tetragonal Sr2PdZn7 [No. 115] was studied in r²SCAN, where its mean Bader effective charge Q_B of Sr equals 1.38 e, its mean Bader effective charge Q_B of Pd equals -0.82 e and its mean Bader effective charge Q_B of Zn equals -0.28 e.

Within r²SCAN, orthorhombic Mg5ZrAg6 [No. 71] is found to have a formation energy per atom of -0.14 eV per atom.